{"formula": "silicon carbide", "sg": "P6₃mc", "case": "boron replacing silicon at the carbon-core 30° Shockley partial basal dislocation, 4H polytype, Burgers vector 1/3⟨1-100⟩, line along ⟨11-20⟩, glide plane (0001), core structure: glide set, with its core atoms paired along the line, one defect per 12.3 Å of line", "xc": "r2SCAN", "remark": "not checked against measurements", "transition level above the bulk valence band (0/-1, in the bulk) [eV]": 0.12}
{"formula": "wurtzite AlN with 66.7% Ga on the cation sublattice", "case": "stress-free, one quasi-random Ga32Al16N48 cell, uniform polarization reversal through the layered hexagonal structure", "xc": "r2SCAN", "spontaneous polarization (half the charge switched along c) [μC/cm²]": 134.7}
{"formula": "amorphous Al₂O₃ surface with an OH density of 7.2 nm⁻²", "case": "reaction MoCl5 → MoCl4* + Cl* at a full inhibitor layer of butanoic acid (bound by nPrCOOH + OH* → C4H7O2* + H2O; 4.5 per nm²), 1.11 nm² cell, gas at 10 Pa", "xc": "transition-state theory on optB88-vdW//r2SCAN+rVV10", "remark": "not checked against measurements; from a constrained structure, not a true saddle; one patch of a glass that a learned potential made; the slab has a lower form; with estimated vibrations", "log10 of the rate constant of the reaction from the adsorbed state in s⁻¹ (400 °C)": -13.8}
{"formula": "low-density non-crystalline InGaZnO₄ (mass density 5.53 g/cm³)", "case": "In atom (with a share of the trapped electrons; neighbours O at 2.18, 2.18, 2.22, 2.28 and 2.46 Å; nearest metal Zn at 2.89 Å; 3.85 Å from the defect) at interstitial H (charge -1; as a hydroxyl; nearest metals Ga at 2.3 Å, Zn at 2.4 Å, Zn at 2.7 Å, Ga at 2.8 Å and In at 2.9 Å)", "xc": "r2SCAN", "remark": "a learned potential made the glass; metals trap two of the electrons, and in HSE06 such forms are almost never as stable as charge +1", "gain of s electrons in the atom's sphere (relative to the same atom without the defect)": 0.10}
{"formula": "gas-phase reaction MoOF4 + SiF(OH)(OSiH3)2 → MoO(OSiF(OSiH3)2)F3 + HF", "case": "second reactant: a molecular model of a silanol beside a fluoride; surface modeled: silica", "xc": "PW6B95-D3(BJ)//ωB97X-D3(BJ) (ωB97X-V for some structures)", "remark": "not checked against measurements", "activation enthalpy at 298 K (from separated reactants, singlet path) [kJ/mol]": 11.1}
{"formula": "reaction cyclo[C(CH2CH3)CH(O)CHCHCHCH]* → PhEt* + O* on Ru(10-15)", "case": "PhEt: ethylbenzene", "xc": "r2SCAN+rVV10//rev-vdW-DF2", "remark": "the same calculation in rev-vdW-DF2 missed its lab check", "activation barrier from the adsorbed reactant [eV]": 0.25}
{"formula": "non-crystalline In-Ga oxide of metal composition In:Ga = 3:1", "case": "O atom (bonded to 2 In and 1 Ga; to 3 In and 1 Ga without the defect; 2.74 Å from the defect) at an O vacancy holding one H (charge +1; as H on metal; the missing O was bonded to 3 In and 1 Ga; nearest metals Ga at 1.7 Å, In at 2.2 Å, In at 2.5 Å, Ga at 3.3 Å and In at 3.4 Å)", "xc": "HSE06 on r2SCAN geometries", "remark": "such values missed their lab check; a learned potential made the glass", "quadrupole coupling C_Q of ¹⁷O [MHz]": 4.57}
{"formula": "α-quartz silicon dioxide", "sg": "P3₂21", "case": "carbon atom occupying an oxygen lattice site adjacent to a phosphorus atom occupying a silicon lattice site, charge 0, spin 1/2, about C1 symmetry, nucleus: C with 1 P at 1.64 Å and 1 Si at 1.77 Å, part of the defect and with the most spin", "xc": "r2SCAN on HSE06 geometries", "net spin on the atom (in its Voronoi cell) [electrons]": 0.783}
{"formula": "antipolar orthorhombic HfO₂ (space group Pbca) in which tantalum substitutes for 3.12% of the cations and nitrogen for 1.56% of the anions", "case": "stress-free, one quasi-random Hf31TaO63N cell", "xc": "LDA", "remark": "not checked against measurements", "shortest edge of the pseudocubic cell [Å]": 4.946, "middle edge of the pseudocubic cell [Å]": 5.000, "longest edge of the pseudocubic cell [Å]": 5.173}
{"formula": "HfO2", "sg": "Pca21", "case": "interstitial Ag, in the lowest form on its migration path", "xc": "PBEsol", "remark": "a rival form or path lies close; not checked against measurements", "relaxation volume (charge 0) [Å³]": 17.0}
{"formula": "molybdenum disilicide", "sg": "I4/mmm", "case": "substitutional O on the Si site at a stacking fault on the (110) plane, with a shift of 1/4[1-11]", "xc": "PBEsol on r2SCAN geometries", "remark": "not checked against measurements; the reference site may not be converged; a lower structure may be missing", "segregation energy (on the site nearest the fault plane, negative if bound) [eV]": -0.521}
{"formula": "a-Si₃N₄ with an areal density of 4.3 per nm² for NH₂ and 4.3 per nm² for NH", "case": "reaction C5H7O2* + H2 → Hacac + H* at a full inhibitor layer of acetylacetone (enol) (bound by Hacac + NH2* → C5H7O2* + NH3; 3.4 per nm²), 1.16 nm² cell, gas at 10 Pa", "xc": "transition-state theory on optB88-vdW//r2SCAN+rVV10", "remark": "r2SCAN+rVV10 missed its lab check on layers' densities and losses; a higher saddle may lie on the way; its edge-sharing tetrahedra may be unusually reactive; one patch of a glass that a learned potential made; the slab has a lower form", "Arrhenius activation energy of the reaction from the adsorbed state (250 °C) [eV]": 2.06, "log10 of the rate constant of the reaction from the adsorbed state in s⁻¹ (250 °C)": -9.4, "log10 of the reverse rate constant in s⁻¹ (250 °C)": -4.5, "log10 of the reaction probability per collision (250 °C)": -22.0}
{"formula": "production of OH⁻ plus Pb(OH) by dissociative attachment of a free electron to vapor-phase Pb(OH)₂", "xc": "PBE0-D3(BJ)//ωB97X-D3(BJ)", "remark": "not checked against measurements", "thermochemical threshold energy at 0 K [eV]": 1.72}
{"formula": "Ca and Hf co-doped wurtzite GaN (4.17% and 4.17% of cation sites, respectively)", "case": "stress-free, one quasi-random Ga44Ca2Hf2N48 cell", "xc": "PBEsol", "remark": "the same calculation in r2SCAN+rVV10 missed its lab check", "optical permittivity perpendicular to c": 5.98, "optical permittivity along c": 6.19}
{"formula": "Se-substitutional Ge in freestanding ML 2H-WSe₂", "xc": "HSE06", "remark": "such sites, shapes and spins missed their lab check", "net spin moment (charge -1) [μB]": 1, "distance from the Ge atom to its nearest neighbour, W (charge -1) [Å]": 2.53, "Bader charge of the Ge atom (charge -1) [e]": -0.07, "net spin moment (charge -2) [μB]": 0.0, "distance from the Ge atom to its nearest neighbour, W (charge -2) [Å]": 2.63, "Bader charge of the Ge atom (charge -2) [e]": -0.12}
{"formula": "gaseous HfCp2Br2⁺", "case": "doublet, cation of: dibromobis(cyclopentadienyl)hafnium", "xc": "ωB97X-D3(BJ)", "zero-point energy [eV]": 4.662}